PET-MAD-S 1.6 (machine-learned potential) predicts that InGa6As5Bi2 (Imm2, no. 44) (under biaxial strain of +1.5% in the (001) plane) has an energy relative to the unstrained structure of 3.088 meV/atom and a direction-averaged in-plane stress σ_ip (positive for tension) of 1.258 GPa.